DFT results

the gas-phase Nb(C2H5)F4···Zn(C2H5)2 adduct formed prior to ligand exchange to Nb(C2H5)2F3 and Zn(C2H5)F (singlet spin state) was studied in ωB97X-D3(BJ), where its Nb–F distance (bond broken in the reaction) equals 1.90 angstrom, its Mayer bond order of the reaction's scissile Nb–F bond equals 0.83, its Zn–C distance (bond broken in the reaction) equals 2.00 angstrom, its Mayer bond order of the reaction's scissile Zn–C bond equals 0.82, its Nb-C internuclear distance for the bond formed in going from reactants to products equals 2.90 angstrom and its Mayer bond order of the Nb–C bond formed in the reaction equals 0.19.